formula & space group & system & method & remark & result \\
\hline
otherwise clean GaN(10-10) surface & - & reaction C2H5* + H* → C2H6(g) (recombinative desorption) at two top atoms that face each other across a trough (Ga-C2H5 and N-H), 1.32 nm² slab cell & HSE06-D3(BJ)//r2SCAN+rVV10 & r2SCAN+rVV10 missed its lab check on barriers & activation energy relative to the initial point of the path 1.54 eV; reverse activation energy from the adsorbed products 0.74 eV \\
bromellite (BeO) & - & B_{Be}-v_{Be} associate, lowest-energy configuration for each charge state & HSE & not checked against measurements & formation energy change ΔE_form at the VBM for defect charge +1 and a -1.5% hydrostatic change in cell volume -7 meV; formation energy change ΔE_form at the VBM for defect charge +1 and a +1.5% hydrostatic change in cell volume -4 meV; formation energy at -2% (001) biaxial strain relative to the unstrained crystal, charge state +1, Fermi level at the valence band maximum -17 meV; formation energy at +2% (001) biaxial strain relative to the unstrained crystal, charge state +1, Fermi level at the valence band maximum 47 meV; strain-induced shift in formation energy for the lowest-energy defect orientation, uniaxial stress along [100], -1% strain, q = +1, EF = E_VBM -30 meV; strain-induced shift in formation energy for the lowest-energy defect orientation, uniaxial stress along [100], +1% strain, q = +1, EF = E_VBM -13 meV \\
gallium zinc oxide (amorphous, 1 Ga per 1 Zn) & - & Zn atom (bonded to 4 O at 1.93 to 2.11 Å), quenched sample no. 7, free of defects & HSE06 on r2SCAN geometries & such values missed their lab check; a learned potential made the glass & QCC C_Q for Zn-67 39.2 MHz \\
initially bare Mo(110), then modified (added F: 1.2 per nm²) & - & recoil ejection of MoF from the surface, kick along the outward normal to the group MoF as a whole with ligands that it shared with its neighbours, which has 10 Mo-Mo and 2 F-Mo bonds to the surface and whose Mo lies 1.48 Å below the highest atom, 0.84 nm² cell at 0 K & RPBE on r2SCAN geometries & the same calculation in r2SCAN missed its lab check on differences between elements' cohesive energies & unrelaxed removal energy of neutral MoF (all atoms fixed) 7.77 eV \\
Mn adatom on Cu(110) & - & - & transition-state theory on RPBE with r2SCAN+rVV10's prefactor & the same calculation in r2SCAN+rVV10 missed its lab check on barriers; only a scale, as the barrier is under 3 kT & single-path hopping rate in the most favorable direction at 400 °C 1.7e+11 s⁻¹ \\
bare TiN(100) surface & - & I atom (bonded to H, and to Ti of the surface) of intact adsorbed HI, adsorption density 0.86 nm⁻² & RPBE ΔSCF on r2SCAN+rVV10 geometries & not checked against measurements; at best metastable, as a reacted form is lower & I 3d5/2 BE shift (after adding the work function of the surface without adsorbates, reference: I attached to H in HI vapor) -3.74 eV \\
[Zr(OH)2(H2O)6]²⁺ + C2H4O3 = [Zr(C2H3O3)(OH)(H2O)5]²⁺ + 2 H2O (aqueous) & - & ligand, in any protonation state: glycolate & LC-ωPBE-D3(BJ)/SMD//B3LYP-D4 with no outer waters & not checked against measurements, and ωB97M-V/SMD's mean absolute error on binding constants is 9.3 log units & log Keq at 25 °C 6.0 \\
amorphous InGaZnO4 & - & reaction Zn-O + NH3 → Zn-NH2 + H-O of one molecule with one Zn-O bond, at one 1.97 Å bond picked as typical, with the attacked Zn bonded to 5 O, and the leaving O to 1 Ga, 1 Zn and 1 In at angles of 99° and 126° to the bond & r2SCAN+rVV10 & barely checked against measurements; a learned potential made the glass; other bonds change too; probably about 0.2 eV too low, to judge by coupled cluster on molecules; the search is unsure in glasses with a metal; includes the molecule's move from another atom, where it may react more easily; the attacked bond doesn't fully break & activation energy relative to the molecule's lowest-energy state next to the bond 1.25 eV \\
reaction Hf(N(CH3)2)2(Cp)* → Hf(N(CH3)2)(Cp)* + N(CH3)2* on Si-terminated HfSi(210) (axes b < c < a) & - & - & optB88-vdW//rev-vdW-DF2 & the same calculation in rev-vdW-DF2 missed its lab check & barrier height from the adsorbed reactant to the transition state 1.05 eV \\
bare α-quartz SiO2(0001), closed by siloxane bridges & - & band of the antisymmetric C-H stretch of CH3 bonded to N (the higher in wavenumber of 2 such; one mode per cell) at the reacting site after the step SiMe3(NMe2) → SiMe3* + NMe2*, 1.4 nm² cell & GGA-PBEsol & the product may have lower forms & ⟨d⟩ of the stretching bonds 1.100 Å \\
Al0.25Ga0.75N with Si3N4 films on its polar faces & - & N atom (bonded to 1 Al at 1.89 Å and 3 Ga at 1.93 to 1.98 Å; 3.9 Å from the defect's centre; 1.4 Å into the Al0.25Ga0.75N from the interface at the metal face (0001) of Al0.25Ga0.75N) at interstitial H (charge -1; 2.6 Å into the Al0.25Ga0.75N from the interface at the metal face (0001) of Al0.25Ga0.75N) in a stack & PBEsol ΔSCF on HSE06 geometries & atoms' shifts narrowly missed their lab check; one small model of the interface & N 1s chemical shift relative to the same atom in the absence of the defect -0.30 eV; N 1s binding-energy shift excluding final-state screening, vs. the same atom with no defect -0.29 eV; screening part of the defect-induced N 1s core-level shift (same atom, with vs. without the defect) -0.01 eV \\
the gas-phase ion-pair formation e⁻ + HfI(NMe2)3 → HfI(NMe2)2⁻ + NMe2⁺ (rearranged) + e⁻ & - & - & PBE0-D3(BJ)//ωB97X-D3(BJ) & not checked against measurements & thermochemical threshold Eth(0 K) 9.60 eV \\
cubic Pd & Fm-3m & tensile axis ∥ [100], all other σij = 0 & GGA-PBEsol & past the first instability in r2SCAN & true axial stress σt under 7.5% tensile strain 7.42 GPa; true axial stress σt under 10% tensile strain 10.6 GPa; true axial stress σt under 12.5% tensile strain 14.0 GPa; true axial stress σt under 15% tensile strain 17.1 GPa; true axial stress σt under 17.5% tensile strain 20.0 GPa; true axial stress σt under 20% tensile strain 22.4 GPa \\
hydroxylated α-Al2O3(0001) with 15.3 bridging OH per nm² & - & reaction O-H* + SiMe2(OMe)2 → O-SiMe2(OMe)* + MeOH (first ligand exchange), periodic cell with a 1.37 nm² cross section & RPBE//r2SCAN+rVV10 & not checked against measurements & energy of adsorption of the unreacted species (exothermic taken as negative) 0.22 eV; final-state energy with the by-product desorbed, referenced to the isolated reactants 0.77 eV; reaction energy from separated reactants to separated products at the most favorable site found 0.62 eV; energy of reaction with all products still adsorbed, relative to the isolated reactants 0.55 eV; desorption energy of the gas-phase product 0.22 eV \\
Zr-doped wurtzite Zn0.67Mg0.33O with Zr on 2.08% of cation sites and charge-compensating vacancies on 2.08% of cation sites & - & zero pressure, single Zn30Mg16ZrO48 SQS realization, uniform (no nucleation or domain walls) switching through the layered hexagonal structure & DFT-LDA & not checked against measurements & ΔEsw (switching barrier) 30.8 meV per formula unit; energy of the switched state relative to the initial state, with the dopant sites unchanged 2.2 meV per formula unit; spontaneous polarisation along c, taken as half the switched charge 73.9 μC cm⁻² \\
barium and tantalum co-doped HfO2, monoclinic P21/c polymorph, 6.25% and 12.5% of cation sites respectively & - & cell and ions relaxed to zero stress, single Hf26Ta4Ba2O64 SQS cell & GGA-PBEsol & not checked against measurements & energy relative to the polar o-phase (Pca2_1) -65.0 meV per formula unit \\
clean (111) surface of iridium & - & C atom (in C3NiO3; bonded to O and Ni, and to Ir of the surface; one of 2 alike) of the adsorbed product of the step Ni(CO)4 → Ni(CO)3* + CO*, adsorption density 0.98 nm⁻² & r2SCAN ΔSCF on r2SCAN+rVV10 geometries & its lab check passed, but had no case like this; the product may have lower forms & C 1s binding energy (referenced to the Fermi level, calibrated to one measured line) 285.84 eV \\
gaseous Sb(tBu)Cl2 & - & name: (tert-butyl)dichloroantimony & ωB97M-V//ωB97X-D3(BJ) & - & antimony 5p content of the orbital containing the added electron in the relaxed negative ion 79 %; chlorine 3p content of the orbital containing the added electron in the relaxed negative ion 17 %; √⟨r²⟩ of the excess-electron orbital at the anion's equilibrium structure 2.0 Å \\
the aqueous cleavage of the Si-H bond of Si(CH3)3-H (a cluster model of hydrogen-rich SiC or SiCO) by OH⁻ & - & 3 further explicit waters, etchant at 1 mol/L, associative path & LC-ωPBE-D3(BJ)/SMD//B3LYP-D4 & this method missed its lab check & effective activation Gibbs energy at 25 °C (maximum rise above the lowest preceding minimum, reactants included) 87.0 kJ mol⁻¹; log10 of the Eyring rate constant per bond (s⁻¹) at 25 °C and 1 M etchant -2.4 \\
RuCp2 adsorbed on bare β-Si3N4(0001) & - & intact molecule, surface coverage 0.67 nm^-2 & RPA@PBEsol//r2SCAN+rVV10 & not checked against measurements; partly dissociated, with a bond stretched by over 18%; the surface is metastable, as it has a lower form & adsorption energy (negative if bound) -2.95 eV \\
Si dangling bond (backed by three O) with B in place of the Si near the interface of SiO2 on Si0.75Ge0.25(001) strained to Si & - & at a depth of 3.6 Å in amorphous SiO2 from interface 2 & HISS & one site in one model; not checked against measurements & passivation reaction energy (negative if exothermic) exchanging atoms with α-rhombohedral B and Si (Fermi level at mid-gap of Si0.75Ge0.25) -0.99 eV \\
wurtzite AlN & P63mc & Ga on Al's site next to Ti on Al's site, charge +1 & r²SCAN & such values missed their lab check, which had only other elements & initial-state Al 2p BE shift vs. pristine bulk (one atom, 3.9 Å from defect center) 0.57 eV; initial-state Al 2p BE shift vs. pristine bulk (one atom, 4.1 Å from defect center) 0.31 eV; aluminum 2p initial-state chemical shift in binding energy, referenced to the perfect lattice and averaged over the 2 atoms in the lower-valued of 2 distinct sets lying 4.5 Å from the centre of the defect 0.30 eV; mean Al 2p BE shift vs. defect-free bulk in the initial-state approximation (2 atoms 4.5 Å from the defect centre, higher-valued of 2 groups at this distance) 0.56 eV \\
ClF3 adsorbed on Si(111), with one CH3 on each top Si atom & - & coverage 0.87 per nm², reacted: split into FCl (unbound), CH3F (with CH3 from the surface, unbound) and F (on Si), 2 Cl-F bonds opened & r2SCAN+rVV10 & - & QTAIM net charge on the adsorbate's original atoms -1.59 e; adsorption-induced vacuum level shift 0.60 eV \\
ZnSe & - & In_{Zn}-v_{Zn} associate, charge -1, atom: In with 4 Se at 2.53 to 2.62 Å, part of the defect & PBEsol ΔSCF on r2SCAN geometries & such values missed their lab check, which had only other elements & ΔEB(In 3d) relative to In_Zn (q = +1) -0.73 eV \\
orthorhombic HfO2 & Pca21 & Al_{Hf}-Ta_{Hf} associate, charge +1, spin 1/2, about C1 symmetry, nucleus: Hf with 7 O at 2.04 to 2.26 Å, 3.68 Å from the atom with the most spin & DD-PBE0 on HSE06 geometries & the electron may be partly the host's own; the isotropic part lacks core polarization & Hf-177 isotropic HFCC -5.67 MHz; ¹⁷⁷Hf anisotropic hyperfine parameter b (A∥ = a + 2b) 0.18 MHz \\
beta-Ga2O3 & - & Zr_{Ga}-v_{Ga} associate, on the 4-fold O-coordinated Ga site (mean Ga–O 1.84 Å) and the 6-fold O-coordinated Ga site (mean Ga–O 2.00 Å), magnetic moment 1 μB in the -1 charge state and 0 μB in the -2 state, metastable configuration for charges -1 and -2 & HSE & one charge is never the lowest (negative U); the host also self-traps holes; from an extrapolated curve; such barriers missed their lab check, and real ones can be far lower & classical hole trapping barrier from configuration-coordinate potential energy curves, defect charge -2 before capture 0.19 eV \\
AlAs (space group F-43m) doped with 6.8×10²⁰ cm⁻³ Be occupying 3.12% of the Al sublattice & - & periodic charge-neutral doping, pristine r2SCAN lattice constants, SOC not included & LAK on r2SCAN geometries & not checked against measurements & energy difference between the valence band edge and the Fermi level (Ev − EF) 0.144 eV; εc − εF 2.289 eV \\
bare Rh(111) & - & Cl atom (in Cl2OW; bonded to W, and to Rh of the surface) of reacted WOCl4 (split into Cl2OW (on Rh) and 2 × Cl (on Rh)), coverage 1.01 per nm² & r2SCAN on r2SCAN+rVV10 geometries & other products may be lower & ground-state Bader charge of Cl -0.47 e; net Bader charge of the core-ionized chlorine atom, core-hole charge included -0.01 e; increase in the adsorbate's Bader electron population with the core hole (an overestimate of the charge transfer) 0.74 \\
indium gallium oxide (amorphous, 2 In per 1 Ga) & - & O atom (neighbours Ga at 1.86 Å (which has 5 O), Ga at 1.87 Å (6 O), In at 2.15 Å (6 O)), pristine structure from quench run 4, 1 eV line broadening, absolute energy scale set by the measured peak of ZnO & r2SCAN with half a core hole & not checked against measurements; a learned potential made the glass & O K-edge absorption cross section at the 1st of 2 peaks 0.96 Mb; σ_abs at O K-edge peak 2 of 2 1.02 Mb \\
amorphous ZnSnO3 & - & reaction Zn-O + H2 → Zn-H + H-O of one molecule with one Zn-O bond, at one 2.07 Å bond picked as typical, with the attacked Zn bonded to 4 O, and the leaving O to 3 Zn and 1 Sn at angles of 80°, 109° and 125° to the bond & r2SCAN on r2SCAN+rVV10 geometries & not checked against measurements; a learned potential made the glass; other bonds change too; the search is unsure in glasses with a metal; the energy may include a settling of the glass & pre-reactive complex energy relative to the separated reactants (free molecule and empty glass) 0.71 eV \\
protolytic elimination of HCl from WCl4F2 + HF to form WCl3F3 in the gas phase & - & - & r2SCAN-D4//ωB97X-D3(BJ) & the same calculation in ωB97M-V missed its lab check on activation energies & Δ‡H at 298 K (singlet PES, referenced to separated reactants) 50.2 kJ mol⁻¹ \\
surface reaction Al(CH3CH(CH2)CH3)(ads) → Al(ads) + CH3CH(CH2)CH3(ads) on NiAl(100) with Al termination & - & - & harmonic transition-state theory on RPBE//rev-vdW-DF2 & the barrier may be too low, as DFT didn't follow the whole path & log10 kf(200 °C) in s⁻¹ 1.0; log10 kf(300 °C) in s⁻¹ 3.0; log10 kf(400 °C) in s⁻¹ 4.4; log10 of the reverse reaction rate per site in s⁻¹ at unit coverages and 300 °C 3.4 \\